| formula | method | effective work function [eV] |
|---|---|---|
| TiN on 2.65 nm HfO2 and 0.5 nm SiO2, oxygen plane with 2 N, contact plane with 4 Pt | PBEsol interface line-up with HSE06 oxide band edges | 4.72 |
| WC on 1.4 nm HfO2 and 0.7 nm SiO2, oxygen plane with 3 N | PBEsol interface lineup with HSE06 oxide band edges | 4.33 |
| ZrN on 1.8 nm HfO2 and 0.7 nm SiO2, cap plane with 1 Zr, oxygen plane with 3 vacant, contact plane with 4 vacant | PBEsol interface lineup with HSE06 oxide band edges | 4.13 |
| TiC on 1.8 nm HfO2 and 0.7 nm SiO2, oxygen plane with 3 N, contact plane with 4 Hf | PBEsol interface lineup with HSE06 oxide band edges | 3.84 |
| NbC/HfO2 (2.2 nm)/SiO2 (0.4 nm) gate stack with 1 Al in the cap plane, 3 vacancies in the oxygen plane, 4 vacancies in the contact plane and 2 N in the second plane | PBEsol interface line-up with HSE06 oxide band edges | 4.77 |